Calculated properties

Q: What does r²SCAN give for the Bᵢ defect in diamond cubic Si (Fd3̄m) (charge -1, C1 but nearly Cs symmetry, local vibrational mode: the 3rd highest of 3) (remark: less sure, as it changed much in a smaller cell)?
A: The isotope shift of the harmonic wavenumber (¹⁰B in place of ¹¹B at the defect's B) is 5.6 cm-1 and the isotope shift of the harmonic wavenumber (³⁰Si in place of ²⁸Si at a nearby Si) is -4.5 cm-1.

Task: estimate the r²SCAN result for interstitial H next to interstitial H in HfO2 (Pca21) (charge 0, C1 symmetry, local vibrational mode: the highest of 4, mainly a stretch of H-H).
Answer: isotope shift of the harmonic wavenumber (D in place of H at both of the defect's H) -1228.7 cm-1 and harmonic H/D wavenumber ratio (D in place of H at both of the defect's H) 1.414